{"compound": "amorphous In-Ga-Zn-O (In:Ga:Zn = 1:1:2)", "system": "Zn atom (with a share of the trapped electrons; neighbours O at 1.94, 2.02 and 2.02 Å; nearest metal In at 2.66 Å; 1.62 Å from the defect) at an O vacancy (charge 0; the missing O was bonded to 1 In, 1 Ga and 2 Zn; nearest metals Zn at 1.6 Å, In at 1.9 Å, Zn at 2.3 Å, Ga at 2.5 Å and Zn at 3.2 Å)", "method": "HSE06 on r2SCAN geometries", "remark": "such values missed their lab check; a learned potential made the glass; it may ionize in a larger cell; includes a lasting rearrangement of the glass; the sign means little, as η is near 1", "⁶⁷Zn quadrupolar coupling constant C_Q [MHz]": -14.8, "asymmetry parameter of the nuclear quadrupole interaction": 0.94}